First-principles data

[HSE06 (relaxed in HSE06)] hydrogen interstitial (H_i) in amorphous In-Ta oxide with In:Ta = 5:1, 7 sites able to capture electrons sampled, EF − E_CBM = 0 (remark: a learned potential made the glass; not checked against measurements; single trapped electrons weren't searched, and may be lower in hybrids): share of sites whose stable charge is +1 = 100 %
[r2SCAN+rVV10] Si dangling bond with back-bonds to two Si and one Ge near the interface between SiO2 and Si0.5Ge0.5(001) pseudomorphic to Si, 0.8 Å into the Si0.5Ge0.5 from interface 2, total charge 0, reaction: Si-H + H′2 → Si-H′ + HH′ (remark: one path at one site in one model; the same calculation in HSE06 missed its lab check): forward barrier = 2.33 eV, reverse barrier = 1.96 eV, reaction energy (final less initial state) = 0.38 eV
[r2SCAN with a full core hole] In-Ga-O in the amorphous phase (In:Ga at. ratio 2:1), O atom (neighbours Ga at 1.89 Å (which has 4 O), Ga at 1.95 Å (5 O), In at 2.11 Å (6 O)), defect-free quenched configuration #8, spectral broadening 1 eV, measured ZnO peak used as the energy calibration standard (remark: such values missed their lab check; a learned potential made the glass): onset of the O K-edge absorption (where the cross-section reaches 0.25 Mb) = 532.86 eV, centroid of the O K-edge absorption (over 528 to 548 eV) = 538.50 eV, peak energy of the O K-edge absorption (1st of 2 peaks) = 535.1 eV, peak energy of the O K-edge absorption (2nd of 2 peaks) = 546.3 eV
[r2SCAN+rVV10] α-cristobalite SiO2(101) surface with 4.9 single silanol groups per nm², C atom (in C4H10BO2; bonded to 2 H, O and C; one of 2 alike) of the adsorbed product of the step O-H* + B(OEt)3 → O-B(OEt)2* + EtOH, surface coverage 0.61 nm⁻² (remark: the product may have lower forms): bond length C-H = 1.09 Å, bond length C-O = 1.44 Å, bond length C-C = 1.51 Å, height above the adsorbate-free surface's top heavy atom = 1.5 Å
[PBEsol on r2SCAN geometries] Bi_W substitutional defect in amorphous Ta40W35Si25, avg. over sites (remark: not checked against measurements; a learned potential made the glass; only 1 site gave a value; sites were chosen for an easy hop of the host's atom): barrier to hop into a neighbouring W vacancy = 0.20 eV
[PBEsol on r2SCAN geometries] V2AlC (P63/mmc), Ni migration by the vacancy mechanism, on Al's site, paired with a vacancy of Al (remark: not checked against measurements): solute-vacancy binding energy (positive if they attract) = -0.11 eV
[collision-limit rate theory on r2SCAN-D4//ωB97X-D3(BJ)] gas-phase conversion of Al(CH3O)2Cl to Al(CH3O)3 via protonolysis by CH3OH with release of HCl (remark: the same calculation in ωB97M-V missed its lab check on rates; no saddle was found, and the real rate may be far lower): log10 of an upper bound on the rate constant in cm³ molecule⁻¹ s⁻¹ (100 °C, high-pressure limit) = -14.1, log10 of an upper bound on the rate constant in cm³ molecule⁻¹ s⁻¹ (200 °C, high-pressure limit) = -13.3, log10 of an upper bound on the rate constant in cm³ molecule⁻¹ s⁻¹ (300 °C, high-pressure limit) = -12.8, log10 of an upper bound on the rate constant in cm³ molecule⁻¹ s⁻¹ (400 °C, high-pressure limit) = -12.4
[PBEsol] clean alpha-Al2O3 (0001), band of the antisymmetric Al-O stretch of O bonded to three Al and Mo (the higher in wavenumber of 2 such; one mode per cell) at the reacting site after the step MoF6 → MoF5* + F*, simulation cell of 1.4 nm² (remark: the product may have lower forms): mean length of the stretching bonds = 1.837 Å
[harmonic transition-state theory on r2SCAN+rVV10//rev-vdW-DF2] the reaction Ni(iPr-dad)2* → Ni(CH3CH(CH3)NCHCHNC(CH3)CH3)(iPr-dad)* + H* on Ni/Si-terminated NiSi(111) precovered with 0.6 iPr-dad per nm², 1.54 nm² cell, iPr-dad: 1,4-diisopropyl-1,4-diazabutadiene (remark: the same calculation in rev-vdW-DF2 missed its lab check on clean surfaces' barriers; the layer rearranges into a higher form than its reference, and a lower one may exist; may be too fast, as any rise to the separated fragments isn't counted): log10 of the forward rate constant in s⁻¹ (200 °C) = 4.4, log10 of the forward rate constant in s⁻¹ (300 °C) = 6.1, log10 of the forward rate constant in s⁻¹ (400 °C) = 7.4
[HSE06] an O vacancy with 2 N in place of 2 O beside it near the interface of amorphous HfO2 on amorphous SiO2, 0.3 Å into the amorphous HfO2 from interface 1 (remark: one site in one model): net spin moment (charge state -1) = 1 μB, largest Hirshfeld spin of one atom, on Si (charge state -1) = 0.46 μB
[transition-state theory on rev-vdW-DF2] one antimony atom adsorbed on a 1T-phase PtS2 monolayer (remark: the same calculation in r2SCAN+rVV10 missed its lab check on barriers; functionals disagree on its spin; the prefactor is assumed, and may be tenfold off; only a scale, as the barrier is under 3 kT): rate per path of hopping in the easiest direction (25 °C) = 2.3e+12 s⁻¹, rate per path of hopping in the easiest direction (100 °C) = 3.6e+12 s⁻¹, rate per path of hopping in the easiest direction (250 °C) = 6.3e+12 s⁻¹, rate per path of hopping in the easiest direction (400 °C) = 9.1e+12 s⁻¹
[r2SCAN] In-Zn-O in the amorphous phase (In:Zn at. ratio 2:1), In atom (bonded to 5 O; 3.58 Å from the defect) at an O vacancy holding one H (charge +1; as H on metal; the missing O was bonded to 3 In; nearest metals In at 2.0 Å, In at 2.3 Å, In at 3.4 Å, In at 3.6 Å and In at 3.8 Å) (remark: not checked against measurements; a learned potential made the glass; without the cell's charged background, about 0.2 eV higher per unit of positive charge; with the core hole its sign may differ): initial-state In 1s binding-energy shift (relative to its element's mean in the defect-free film) = -0.31 eV, initial-state In 1s binding-energy shift (relative to the same atom without the defect) = -0.05 eV
[DD-PBE0 on HSE06 geometries] wurtzite AlN (P63mc), Y on Al's site next to interstitial N, charge 0, spin 1/2, about Cs symmetry, nucleus: Y with 6 N at 2.16 to 2.86 Å, part of the defect, 2.28 Å from the atom with the most spin (remark: the isotropic part lacks core polarization): isotropic ⁸⁹Y hyperfine coupling a = 8.79 MHz, axial ⁸⁹Y hyperfine coupling b (A∥ = a + 2b) = -6.58 MHz
[HSE06+D3(BJ)//r2SCAN+rVV10] isolated Si adatom on an h-BN monolayer (remark: not checked against measurements): adsorption energy from the free atom (negative if bound) = -0.787 eV
[r2SCAN+rVV10] 10-cation-layer α-Ga2O3(10-10) slab (corundum, R-3c) in vacuum, hkl relative to a 5.0 Å × 5.0 Å × 13.4 Å cell, unpassivated (remark: not checked against measurements): surface energy (mean of both faces) = 2.03 J/m2, energy relative to the bulk β (C2/m) phase = 423.7 meV per cation, energy of the crystal that it was cut from relative to the bulk β (C2/m) phase = -1.3 meV per cation, magnitude of the difference between its faces' vacuum levels = 0.00 eV
[r2SCAN] interstitial H near the interface of Al2O3 on Al0.25Ga0.75N(0001), 4.6 Å into the amorphous Al2O3 from interface 2, the N face, (000-1), of Al0.25Ga0.75N against Al2O3, bonded to 1 O at charge +1, bonded to 1 Al at charge -1, Fermi level at the VBM of Al0.25Ga0.75N, against H2 molecules (remark: one site in one model; its depth differs with its charge; not checked against measurements): formation energy (charge +1) = -1.77 eV